First-principles data

r2SCAN run on cubic strontium fluoride (space group #225), cleavage on the (110) plane, fluorite structure, cleaved between atomic layers 2.05 Å apart, both surfaces terminated by Sr and F (remark: not checked against measurements) finished: relaxed cleavage energy (sum over both faces, 1×1 cell) = 1.297 J/m2, unrelaxed work of separation (both surfaces combined) = 1.473 J/m2, critical cleavage stress σc for rigid separation = 10.0 GPa, displacement jump at peak traction = 0.52 Å, rigid W_sep per broken bond = 0.27 eV